According to r2SCAN meta-GGA, Ge₄Si₅O₁₈ (C2/c) has an electronic permittivity of 2.62, a lowest optical vibration at Γ of 64 cm⁻¹ and a highest vibration at Γ, with the longitudinal shift of 1225 cm⁻¹.
According to r²SCAN0, K₂PbF₆ (P3̄m1) has an electronic permittivity of 2.09, a lowest optical vibration at Γ of -59 cm⁻¹ and a highest vibration at Γ, with the longitudinal shift of 558 cm⁻¹.
According to HSE06+D3, As₂Te₂S (R3̄m) has an electronic permittivity of 32.34, a lowest optical vibration at Γ of 53 cm⁻¹ and a highest vibration at Γ, with the longitudinal shift of 277 cm⁻¹.
At the HSEsol level, MgAuSeI (Pmc2₁) shows an electronic permittivity of 4.28, a lowest optical vibration at Γ of 24 cm⁻¹ and a highest vibration at Γ, with the longitudinal shift of 326 cm⁻¹.
At the r²SCANh level, HgTiO₃ (R3̄) shows an electronic permittivity of 5.85, a lowest optical vibration at Γ of 71 cm⁻¹ and a highest vibration at Γ, with the longitudinal shift of 730 cm⁻¹.
According to r2SCAN meta-GGA, SiB₈O₈F₁₂ (P1) has an electronic permittivity of 1.80, a lowest optical vibration at Γ of 28 cm⁻¹ and a highest vibration at Γ, with the longitudinal shift of 1416 cm⁻¹.
According to r2SCAN meta-GGA, BaSr2Be4Si4B4O21 (Pmn21) has an electronic permittivity of 2.93, a lowest optical vibration at Γ of 39 cm⁻¹, a highest vibration at Γ, with the longitudinal shift of 1317 cm⁻¹ and a mean frequency of the polar vibrations of 141 cm⁻¹.
According to r2SCAN meta-GGA, LaHfO₂N oxynitride perovskite has an electronic permittivity of 6.02, a lowest optical vibration of 71 cm⁻¹ and a highest vibration at Γ, with the longitudinal shift of 788 cm⁻¹.
At the r²SCAN+U level, V₂O₅ (P2₁/c) shows an electronic permittivity of 5.17, a lowest optical vibration of 61 cm⁻¹, a highest vibration at Γ, with the longitudinal shift of 1081 cm⁻¹, a largest principal refractive index of 2.49 and a largest principal Born charge of V of 9.11 e. When V2O5 (Pmmn) is measured, the electronic permittivity is 4.
According to r2SCAN meta-GGA, Na4Ca(CN2)3 (Im-3m) has an electronic permittivity of 3.02, a lowest optical vibration of 108 cm⁻¹, a highest vibration at Γ, with the longitudinal shift of 2128 cm⁻¹ and a polar coupling factor 1/ε∞ − 1/ε0 of 0.212.
According to r2SCAN meta-GGA, Si₃₁C₃₃ (P3m1) has an electronic permittivity of 6.65, a lowest optical vibration at Γ of 116 cm⁻¹, a highest vibration at Γ, with the longitudinal shift of 982 cm⁻¹ and a mean frequency of the polar vibrations of 803 cm⁻¹.
According to HSE06, on the structure from r²SCAN+U, kutnohorite CaMn(CO₃)₂ has an electronic permittivity of 2.78.
At the PBE0 level, RbTlEr₄Ta₂W₄O₂₄ (C2) shows an electronic permittivity of 3.81, a lowest optical vibration at Γ of 34 cm⁻¹ and a highest vibration at Γ, with the longitudinal shift of 990 cm⁻¹.
At the r²SCAN+U level, LiCu₃Ti₂O₆ (C2/m) shows an electronic permittivity of 6.26, a lowest optical vibration at Γ of 19 cm⁻¹, a highest vibration at Γ, with the longitudinal shift of 773 cm⁻¹, a lowest polar vibration of 124 cm⁻¹ and a static birefringence of 2.04.
According to r²SCANh, TiO₂-II (Pbcn) has an electronic permittivity of 6.18, a lowest optical vibration at Γ of 150 cm⁻¹ and a highest vibration at Γ, with the longitudinal shift of 874 cm⁻¹. Experimentally, TiO2 (rutile, P42/mnm) has an electronic permittivity of 7 (single crystal, direction not clearly stated).
According to r2SCAN meta-GGA, Y₂Zr₂O₇ (P1̄) has an electronic permittivity of 4.26, a lowest optical vibration at Γ of 73 cm⁻¹, a highest vibration at Γ, with the longitudinal shift of 823 cm⁻¹, a mean frequency of the polar vibrations of 161 cm⁻¹ and a least principal static permittivity of 21.4.
At the HSE06, on the structure from r²SCAN+U level, Ca4CrV3O12 (P-1) shows an electronic permittivity of 6.03.
According to HSE06, on the structure from r²SCAN, MnSiN₂ (Pna2₁) has an electronic permittivity of 5.11.
At the r2SCAN meta-GGA level, RbLuF₄ (P2₁/m) shows an electronic permittivity of 2.16, a lowest optical vibration at Γ of 17 cm⁻¹ and a highest vibration at Γ, with the longitudinal shift of 506 cm⁻¹.
According to r²SCANh, Sr2MgZn(CN2)4 (Pban) has an electronic permittivity of 3.43, a lowest optical vibration at Γ of 46 cm⁻¹ and a highest vibration at Γ, with the longitudinal shift of 2262 cm⁻¹.
According to r2SCAN meta-GGA, ScAlTiO₅ (Amm2) has an electronic permittivity of 4.17, a lowest optical vibration at Γ of 139 cm⁻¹, a highest vibration at Γ, with the longitudinal shift of 907 cm⁻¹, a lowest polar vibration of 148 cm⁻¹ and a static birefringence of 1.04.
At the r2SCAN meta-GGA level, LiCuO (I41/acd) shows an electronic permittivity of 5.27, a lowest optical vibration at Γ of 77 cm⁻¹ and a highest vibration at Γ, with the longitudinal shift of 658 cm⁻¹.
At the r²SCAN0 level, HgSi2O5 (Pbcn) shows an electronic permittivity of 2.56, a lowest optical vibration at Γ of -24 cm⁻¹ and a highest vibration at Γ, with the longitudinal shift of 1315 cm⁻¹.
According to r²SCANh, CdGa₁₈P₁₈S (P1) has an electronic permittivity of 8.82, a lowest optical vibration at Γ of 75 cm⁻¹ and a highest vibration at Γ, with the longitudinal shift of 413 cm⁻¹.
At the r2SCAN meta-GGA level, Pb₂Hf₇O₁₆ (R3̄) shows an electronic permittivity of 4.89, a lowest optical vibration at Γ of 51 cm⁻¹, a highest vibration at Γ, with the longitudinal shift of 778 cm⁻¹ and a mean frequency of the polar vibrations of 96 cm⁻¹.
At the r2SCAN meta-GGA level, HfO2 (P42/nmc) shows an electronic permittivity of 4.73, a lowest optical vibration at Γ of 60 cm⁻¹, a highest vibration at Γ, with the longitudinal shift of 724 cm⁻¹ and a mean frequency of the polar vibrations of 62 cm⁻¹. Experiment gives HfO2 (phase not stated) an electronic permittivity of 4 (from refractive index squared).
According to HSE06, on the structure from r²SCAN, Ba₃Sc₂IrO₉ (P3̄m1) has an electronic permittivity of 5.08.
According to HSE06, on the structure from r²SCAN+U, YFeO₃ (R3c) has an electronic permittivity of 4.86.
At the HSE06 hybrid DFT level, CPN₃ (I2₁2₁2₁) shows an electronic permittivity of 2.66, a lowest optical vibration at Γ of 62 cm⁻¹ and a highest vibration at Γ, with the longitudinal shift of 2411 cm⁻¹.
At the DFT (PBEsol) level, LiGaTiSiO₆ (Cm) shows an electronic permittivity of 4.63, a lowest optical vibration at Γ of 104 cm⁻¹, a highest vibration at Γ, with the longitudinal shift of 893 cm⁻¹, a static birefringence of 2.47 and a lowest polar vibration of 104 cm⁻¹.
According to r2SCAN meta-GGA, Ba₆Hf₅TiO₁₈ (Cmmm) has an electronic permittivity of 4.56, a lowest optical vibration of -18 cm⁻¹ and a highest vibration at Γ, with the longitudinal shift of 817 cm⁻¹.
According to HSE06, on the structure from r²SCAN, GdW₂O₆N (Pa3̄) has an electronic permittivity of 2.86.